First-principles data

Compound, Symmetry, System, Theory, Remark, E_f [eV]
Hg₁₉Rb₅, I4/m, "neutral native mercury interstitial, 24-atom host supercell, Rb-rich regime", PET-OMat-S (machine-learned potential), -, 0.4
Al₂InSc₄N₇, Cm, "neutral vacant nitrogen site (site 5 of 7), 42-atom supercell, elemental reference states", r²SCAN, -, 3.7
Hg4SSe2Te, P1, "neutral Se vacancy (site 1 of 2), 32-atom cell, from the pure elements", HSE06, doubtful: it includes the strain energy of another functional's geometry, 1.4
AlCr₃Mn₂Se₈, R3̄m, "neutral vacant manganese site, 28-atom supercell, elemental reference states", rSCAN, doubtful: it includes the strain energy of another functional's geometry, 2.7
Ni₂PtW, I4̄m2, "neutral tungsten-on-nickel antisite defect (site 2 of 2), 36-atom supercell, elemental reference states", r²SCAN, -, 1.4
CsNaPb2Br6, R3, "neutral Na interstitial, 30-atom cell, from the pure elements", HSE06, doubtful: it includes the strain energy of another functional's geometry, -0.2
NbScSr₂O₆, C2/m, "neutral vacant strontium site, 30-atom supercell, elemental reference states", r²SCAN, -, 9.7
ZnSnSe₂, P6₃mc, "neutral vacant selenium site (next to 3 Sn), 32-atom supercell, elemental reference states", PET-MAD-S 1.6+D3(BJ) (machine-learned potential), -, 2.1
Al₂CuTi₃, P2/m, "neutral vacant aluminum site (site 2 of 3), 24-atom supercell, elemental reference states", r2SCAN+D3(BJ)-ATM, -, 3.0
Mo₄W₂Ta, I4mm, "neutral tantalum-on-tungsten antisite defect (8-fold site), 35-atom supercell, elemental reference states", r²SCAN, -, -0.5
CuNaClI, P3m1, "neutral chlorine-on-iodine antisite defect, 36-atom supercell, elemental reference states", N12, doubtful: it includes the strain energy of another functional's geometry, -0.5
La₄GePTe₂, P2/m, "neutral tellurium-on-germanium antisite defect, 32-atom supercell, elemental reference states", r2SCAN+SOC, doubtful: it includes the strain energy of another functional's geometry, -1.4
Zn₄Au₃PdBa₂, P4̄m2, "neutral vacant gold site (5-fold site), 30-atom supercell, elemental reference states", r²SCAN, -, 1.7
LiSrP, P63/mmc, "neutral Sr vacancy, 24-atom cell, from the pure elements", PBEsol, -, 4.1
MoV₂Si, P4₂/mmc, "neutral silicon-on-vanadium antisite defect, 32-atom supercell, elemental reference states", PET-OMat-S (machine-learned potential), -, 0.7
CrTi₂Zr₂N₅, R3m, "neutral vacant zirconium site (site 1 of 2), 40-atom supercell, elemental reference states", PBEsol, -, 3.1
Ba8RhAu4, R-3m, "neutral Rh-on-Au antisite (site 1 of 2), 26-atom cell, from the pure elements", r2SCAN+D3(BJ)-ATM, -, 1.8
Ti3Nb2Al2, R-3m, "neutral Al-on-Ti antisite (next to 4 Al, 6 Nb and 4 Ti), 28-atom cell, from the pure elements", r²SCAN, -, -0.4
Ni₂PdSe₂, C2/m, "neutral vacant palladium site (site 1 of 3), 40-atom supercell, elemental reference states", HSE06, doubtful: it includes the strain energy of another functional's geometry, 0.7
Ni₆Ti₅Mg, C2/m, "neutral vacant titanium site (site 2 of 3), 24-atom supercell, elemental reference states", HSE06, doubtful: it includes the strain energy of another functional's geometry, 1.9
Ga₈Pt₆Si, R3̄, "neutral vacant gallium site (6-fold site), 30-atom supercell, elemental reference states", SevenNet-0 (machine-learned potential), doubtful: it relaxed to a cell whose proportions differ from the given one's by over 8%, 1.2
MoAs₂, Cmc2₁, "neutral vacant arsenic site (4-fold site), 36-atom host supercell, As-rich regime", MACE-MPA-0 (machine-learned potential), -, 2.1
Ca4Ag3Ge, R-3m, "neutral Ge-on-Ca antisite (8-fold site), 32-atom cell, from the pure elements", PBEsol, -, 1.1
T2-Ta₅B₂Si, I4/mcm, "neutral vacant tantalum site (9-fold site), 32-atom supercell, elemental reference states", r2SCAN+SOC, doubtful: it includes the strain energy of another functional's geometry, 4.8